| formula | symmetry | theory | calculated E_g [eV] |
|---|---|---|---|
| As1 La1 Ni1 | I41md, #109 | r2SCAN meta-GGA | 0.00 |
| C15H11N3O3 | P-1 | r2SCAN+rVV10 | 1.94 |
| ZrRuAl2 | P4/mmm | r2SCAN meta-GGA | 0.00 |
| Ag1 Cl4 Sc1 | C2/m, #12 | HSE06 hybrid DFT | 3.14 |